DFT results

Q: What does HSE give for a neutral Mg-on-Te antisite in Mg2TeO5 (space group C2/c) (48-atom cell, from the pure elements)?
A: The defect formation energy is 3.6 eV.

Task: estimate the PET-OMat-S (machine-learned potential) result for a neutral As-on-P antisite in InAl3P2As2 (space group P-4m2) (32-atom cell, from the pure elements).
Answer: defect formation energy 0.2 eV